Calculated properties

When a neutral V_Mo center (site 4 of 4) in Mo4SSe7 [Cm, monoclinic] (24-atom supercell, referenced to the pure elements) is calculated with LDA (remark: doubtful: it includes the strain energy of another functional's geometry), the E_f is 4.96 eV.

We ran SevenNet-0 (machine-learned potential) on a neutral O_i center in Zr2Ti2Si3Ge [P1, triclinic] (32-atom supercell, referenced to the pure elements) and found that its E_f is -2.03 eV.

We ran PBE on a neutral V_W center (next to 2 Ge and 8 Si) in W3Ge2Si4 [Fmm2, orthorhombic] (27-atom supercell, referenced to the pure elements) (remark: doubtful: it includes the strain energy of another functional's geometry) and found that its E_f is 2.59 eV.

When a neutral O_i center in SnSi5 [P2/m, monoclinic] (Sn-rich case, periodic cell with 24 atoms) is calculated with SevenNet-0 (machine-learned potential), the E_f is -2.71 eV.

When a neutral H_i center in MgC4H4O4 [C2, monoclinic] (26-atom supercell, referenced to the pure elements) is calculated with LDA (remark: doubtful: it includes the strain energy of another functional's geometry), the E_f is 2.02 eV.

We ran SCAN on a neutral Mg_Si center (site 2 of 2) in Mg4SnSi3N8 [C2, monoclinic] (32-atom supercell, referenced to the pure elements) (remark: doubtful: it includes the strain energy of another functional's geometry) and found that its E_f is 4.91 eV.

When a neutral V_Al center (14-fold site) in Ru2CoAl3 [Cmmm, orthorhombic] (24-atom supercell, referenced to the pure elements) is calculated with PBE (remark: doubtful: it includes the strain energy of another functional's geometry), the E_f is 3.97 eV.

We ran MACE-MPA-0 (machine-learned potential) on a neutral O interstitial in Au2Ag [P-3m1] (27-atom cell, Ag-rich) and found that its E_f is 1.00 eV.

When a neutral V_Cr center in chromium nitride (CrN) [I4/mmm, tetragonal] (Cr-rich case, periodic cell with 32 atoms) is calculated with AM05 (remark: doubtful: it includes the strain energy of another functional's geometry), the E_f is 1.71 eV.

We ran PET-OMAD-S (machine-learned potential) on a neutral V_Hf center in rock-salt hafnium nitride (Hf-rich case, periodic cell with 32 atoms) and found that its E_f is 2.24 eV.

We ran LDA on a neutral V_Na center in NaAgSe [P4/nmm, tetragonal] (24-atom supercell, referenced to the pure elements) and found that its E_f is 2.17 eV.

We ran PBEsol on a neutral In_Ga center in CuPt-ordered InGaAs2 [R3m, rhombohedral] (28-atom supercell, referenced to the pure elements) and found that its E_f is 0.14 eV.